Task: estimate the DFT-r2SCAN result for a (310) slab of tetragonal lanthanum vanadate (I41/amd).
Answer: γ_surf 0.66 J/m²